Calculated properties

* the gas-phase reaction TiEt(NMe2)3 → TiH(NMe2)3 + C2H4: transition-state theory on ωB97M-V//PBE0-D3(BJ) (remark: not checked against measurements) log10 of the first-order rate coefficient at the high-pressure limit, in s⁻¹, at 200 °C -5.3, log10 of the first-order rate coefficient at the high-pressure limit, in s⁻¹, at 300 °C -2.1, log10 of the first-order rate coefficient at the high-pressure limit, in s⁻¹, at 400 °C 0.1
* β-Si3N4(0001) with NH2 and NH coverages of 6.0 and 6.0 nm⁻², band of the wag of NH2 bonded to Hf and Si (the higher in wavenumber of 2 such; one mode per cell) at the reacting site after the step N-H* + Hf(OMe)4 → N-Hf(OMe)3* + MeOH, 1.5 nm² per periodic cell: PBEsol (remark: such values missed their lab check in r2SCAN+rVV10; the product may have lower forms) ω_harm 847 cm⁻¹
* interstitial Ru in amorphous Zn2SiO4, charge q = +2, average of all cells: PBEsol on r²SCAN geometries (remark: not checked against measurements; a learned potential made the glass; a lower path may be missing) Em for migration 10 Å away from the lowest-energy site 3.08 eV
* electron-impact fragmentation of CHClBrI gas into the cation CHClI⁺ and the atomic anion Br⁻: CCSD(T)//ωB97X-D3(BJ) (remark: not checked against measurements) thermodynamic threshold energy at 0 K 7.19 eV
* 3C-SiC:As (F-43m, 0.926% of C sites, [As] = 4.5×10²⁰ cm⁻³), neutral dopants in a periodic supercell, undoped r2SCAN lattice parameters, without SOC: LAK on r²SCAN geometries (remark: not checked against measurements) number of conduction electrons per impurity atom 1
* niobium nitride (space group P-6m2, hexagonal), one H atom captured by the N monovacancy, 6 Nb and 2 N around the H atom, energy to form the vacancy counted, H2 gas as the H source, removed N placed in a pure N reservoir: RPBE on rescaled r²SCAN geometries (remark: not checked against measurements) energy of solution ΔE_sol (ZPE not included) 4.07 eV, solution energy including r2SCAN zero-point energy 4.07 eV
* isolated Mo adatom on a pseudomorphic Pt monolayer on Ir(111): transition-state theory on r²SCAN+rVV10 (remark: not checked against measurements; functionals disagree on its spin; the added element's arrangement is assumed; only a scale, as the barrier is under 3 kT) surface-diffusion hop rate per path, lowest-barrier direction, 400 °C 1.3e+11 s⁻¹
* hydroxylated bixbyite In2O3(111) surface with 3.4 bridging OH/nm², band of the antisymmetric Hf-Cl stretch of Cl bonded to Hf (mixed with the skeletal bend at In bonded to six O; antisymmetric In-O stretch of OH bonded to three In; the lower in wavenumber of 2 such; one mode per cell) at the reacting site after the step O-H* + HfCl4 → O-HfCl3* + HCl, 1.8 nm² per periodic cell: r²SCAN+rVV10 (remark: the product may have lower forms) average length of the bonds undergoing the stretching vibration 2.425 Å, Cartesian interatomic force constant along the bond 8.1 eV/Å²
* zinc-blende boron arsenide, H-As pair (H_{i}–As_{B}), lowest formation energy configuration for each q: HSE06 (remark: not checked against measurements) relaxation volume of the defect with charge +1, electron chemical potential at the VBM 20.4 Å^3, relaxation volume for q = +1, EF at the CBM 19.4 Å^3, change in formation energy per unit tensile biaxial strain in the (001) plane for charge state +1 with the Fermi level at the valence band maximum -283 meV/%, strain derivative of the defect formation energy for uniaxial stress along [110] (tensile strain positive), charge state +1, EF at the VBM, minimum over defect orientations -154 meV/%, maximum strain derivative of the defect formation energy over orientations, uniaxial tension along [110], charge state +1, Fermi level at the VBM -123 meV/%
* a free-standing (101) film of 8 cation layers cut from polar orthorhombic (Pca21) ZrO2, polar axis c, bare: one-shot HSE06 on r²SCAN+rVV10 orbitals and geometries (remark: not checked against measurements; it may have no barrier to the lower form; only metastable; the k-mesh can miss a band edge) ionization energy (IE) of the surface toward which the polarization points 5.70 eV, ionization potential of the negatively polarized surface 7.38 eV, electron affinity (positive polarization face) 1.86 eV, electron affinity (EA) on the face with negative polarisation charge 3.54 eV, computed band gap (counting any surface states) 3.8 eV
* gas-phase dissociative ionization e⁻ + nOctSH → CH3CH2CH2CH2CH2CH2CH2 + CH2SH⁺ + 2 e⁻, parent molecule: 1-octanethiol: CCSD(T)//ωB97X-D3(BJ) (remark: not checked against measurements) thermodynamic threshold energy at 0 K 11.06 eV
* O vacancy with added 2 H near the interface of nitrided SiO2 on the polar faces of 4H-SiC, 0.9 Å into the amorphous SiO2 from interface 1, the Si face, (0001), of 4H-SiC against nitrided SiO2: TASK (remark: one site in one model; the same calculation in HSE06 missed its lab check) +2/0 CTL referenced to the 4H-SiC VBM 0.14 eV
* gaseous Ta(NtBu)(NMe2)2, name: (tert-butylimido)bis(dimethylamido)tantalum: PBE0-D3(BJ)//ωB97X-D3(BJ) (remark: not checked against measurements) vertical IP 6.39 eV, adiabatic ionisation potential (AIP) 5.83 eV, vertical EA 0.35 eV, adiabatic EA 0.43 eV, vertical detachment energy of the anion 0.44 eV
* gas-phase dissociative electron attachment e⁻ + TaMeCl4 → TaMeCl3⁻ + Cl: PBE0-D3(BJ)//ωB97X-D3(BJ) (remark: not checked against measurements; a ground state's spin is unsure) thermodynamic threshold energy at 0 K 2.49 eV
* germanium (space group Fd-3m, cubic), γ-line for a rigid shift of 1/6[11-2] on the (111) plane, glide set, 2% biaxial tensile strain in the slip plane: r²SCAN (remark: not checked against measurements) γ_usf with in-plane atomic positions held fixed and relaxation along the plane normal 1529 mJ/m², normalized displacement at the GSFE curve maximum, with atoms relaxed only normal to the fault plane 0.5, theoretical shear strength from the maximum slope of the γ-surface slip path, with relaxation only perpendicular to the slip plane 20.56 GPa, GSFE at full slip (normal relaxation only) 90.9 mJ/m²
* (101) facet of SiO2 (α-cristobalite) terminated by NH2 at an areal density of 4.9 nm⁻², band of the antisymmetric N-H stretch of NH2 bonded to Hf and Si (one mode per cell) at the reacting site after the step N-H* + HfCl4 → N-HfCl3* + HCl, 1.6 nm² per periodic cell: r²SCAN+rVV10 (remark: such values missed their lab check in r2SCAN+rVV10; one of several forms of this termination; the product may have lower forms) ω_harm 3478 cm⁻¹, anharmonic frequency (Morse estimate) 3322 cm⁻¹, harmonic frequency with H replaced by D 2553 cm⁻¹